Computed values

Calculations on YAu2Si2 (I4/mmm) with RPBE + Boltzmann transport (remark: the same calculation in r2SCAN missed its lab check) yield an electron mean free path at 295 K, as ρλ over the phonon-limited resistivity (along a) of 9.19 nm, an electron mean free path at 295 K, as ρλ over the phonon-limited resistivity (along c) of 8.53 nm, a current-weighted electron mean free path at 295 K (along a) of 9.80 nm and a current-weighted electron mean free path at 295 K (along c) of 8.87 nm.